r²SCAN+rVV10 predicts that Sn2SSe2Te [P3m1] has a lowest optical phonon at the zone centre (negative if imaginary) of 21.97 cm⁻¹.

hybrid DFT (HSE06) gives Ga$_2$Al$_3$P$_5$ (gallium aluminum phosphide) [R3m] a calculated band gap of 2.17 eV.

DFT-LDA predicts that barium zirconium trisulfide [Pm$\bar{3}$m] (remark: without LO-TO splitting) has a top optical phonon of 354 cm-1.

HSEsol gives HgIn$_4$SeTe$_2$ [P2/m] (P = 2 GPa) (remark: doubtful: differences from other cells or methods may come from unequal k-meshes, smearings or other settings) a density of states within about 0.2 eV of the Fermi level of 0.322 states/eV per atom.

MS-B86bl predicts that NaAlS2 [R-3m] has an energy of formation of -1.19 eV/atom.

rSCAN gives CaAl$_2$C$_2$ (calcium aluminum carbide) [P$\bar{3}$m1] a mean electron mass of 0.38 m_e.

DFT (r2SCAN) gives BaYCuS3 [Cmcm] (+1.12% shear strain between [001] and [010]) a calculated smallest direct gap of 1.590 eV.

HISS predicts that the La-Sc-Ni-Sn compound LaScNi$_2$Sn$_2$ [P$\bar{3}$m1] has a volume of 20.7 Å³/atom.

PET-MAD-S 1.6 (machine-learned potential) predicts that Ti$_2$CN [P3m1] has a volume of 9.9 Å³/atom.

DFT (r2SCAN) predicts that Ga$_6$InP$_5$As$_2$ [R3m] has a calculated smallest direct gap of 0.864 eV.

hybrid DFT (HSE06) gives In2AlGaSe4 [I-42m] a calculated band gap of 0.25 eV.

DFT-LDA predicts that patronite vanadium tetrasulphide [C2/c] has a calculated smallest direct gap of 0.903 eV. Experiment gives VS4 (C2/c) a band gap of 1.0 eV (approximate).

PET-OMAD-S (machine-learned potential) gives ZnCaOTe [P6$_3$mc] an elastic constant C44 of 26.29 GPa, a Poisson's ratio (Hill average) of 0.277, a longitudinal speed of sound in a polycrystal of 4.439 km/s, a transverse speed of sound in a polycrystal of 2.463 km/s and an elastic Debye temperature of 297.0 K.

HLE17 predicts that the Ni-Co-Pd compound NiCo$_2$Pd [P4mm] has a density of states within about 0.2 eV of the Fermi level of 0.910 states/eV per atom, a mean Fermi velocity of 3.319 10⁵ m/s, a spin polarisation near the Fermi level of -72.95 % and a largest spin moment on one atom of 1.837 μB.

DFT (r2SCAN) gives In$_3$Al$_2$P$_5$ (indium aluminum phosphide) [I$\bar{4}$m2] (+2% (001) biaxial strain) an energy relative to the unstrained cell of 6.178 meV/atom and a mean in-plane stress, positive in tension of 2.063 GPa.

revTPSS predicts that the W-Ru-Ir compound WRuIr$_2$ [I$\bar{4}$m2] (remark: doubtful: it includes the strain energy of another functional's geometry) has an energy of formation of -0.19 eV/atom.

hybrid DFT (HSE06) predicts that the Ba-Pd-Cu-Ga compound BaPdCuGa [R3m] (-3% (0001) biaxial strain) has a density of states within about 0.2 eV of the Fermi level of 0.579 states/eV per atom, a mean Fermi velocity of 5.588 10⁵ m/s and a mean in-plane stress, positive in tension of -4.478 GPa.

hybrid DFT (HSE06) predicts that InSb [P4/nmm] has a density of states within about 0.4 eV of the Fermi level of 0.282 states/eV per atom and a highest zone-centre vibration of the computed cell of 159.5 cm⁻¹.

hybrid DFT (HSE06) gives Be2SnSiAs4 [I-4] (-0.8% biaxial strain in the (110) plane) a volume of 20.2 Å³/atom.

DFT (r2SCAN) predicts that the Hf-Ag compound HfAg$_5$ [P4/mmm] has a lattice constant a of 2.960 Å, a lattice constant c of 12.30 Å, a density of 11.06 g/cm³ and a mean distance to the nearest neighbour of 2.905 Å.

hybrid DFT (HSE06) gives WTiCN [Amm2] a calculated band gap of 0.00 eV.

DFT (PBEsol) gives Li$_3$SeO$_4$F [P$\bar{4}$3m] (remark: without LO-TO splitting) a top optical phonon of 844 cm-1.

r²SCAN+SOC predicts that Co4N [Pm-3m] (-3% biaxial strain in the (111) plane) has a calculated band gap of 0.00 eV.

MACE-MPA-0 (machine-learned potential) predicts that the Nb-Pd compound NbPd [Pmma] has an energy of formation of -0.28 eV/atom.

hybrid DFT (HSE06) gives the Sc-Hf-Zr-Co compound Sc$_4$HfZrCo$_6$ [I4/mmm] a density of states within about 0.4 eV of the Fermi level of 0.374 states/eV per atom, a spin polarisation near the Fermi level of 16.25 % and a largest spin moment on one atom of 1.532 μB.

SevenNet-0 (machine-learned potential) predicts that Cu5Ge [R32] has a volume of 12.4 Å³/atom.

AM05 predicts that tetragonal germanium(IV) oxide has a lowest optical phonon at the zone centre (negative if imaginary) of 147.6 cm⁻¹.

DFT (r2SCAN) gives rutile tin(IV) oxide [P4$_2$/mnm] (ε_[100] = +1.2%, uniaxial) a lattice constant c of 3.195 Å, a density of 6.881 g/cm³, a mean distance to the nearest neighbour of 2.064 Å, a shortest distance from Sn to its first shell of neighbours of 2.064 Å, a longest distance from Sn to its first shell of neighbours of 2.066 Å and a mean transverse strain of -0.447 %. Experiment gives unstrained SnO2 (rutile, P42/mnm) a = 4.737, c = 3.186 Å (low temperature) and a density of 6.994 g/cm³.

rVV10 gives NbTaO$_2$Br$_4$I$_2$ [Cm] (ε_[001] = -0.8%, uniaxial) a lowest optical phonon at the zone centre (negative if imaginary) of -91.05 cm⁻¹.

PBEsol+DMFT gives V3Re2WP6 [P-31m] a largest lasting moment of a d shell in the paramagnet of 0.201 μB, a largest instantaneous moment of a d shell of 1.843 μB and a mass enhancement of the quasiparticles of 1.168.

DFT (PBEsol) predicts that Ca$_3$ZnO$_4$ (calcium zinc oxide) [I4/mmm] has a mean electron mass of 0.37 m_e.

DFT (PBEsol) gives Cs$_2$LaAgI$_6$ (cesium lanthanum silver iodide) [P$\bar{3}$m1] a volume of 42.8 Å³/atom.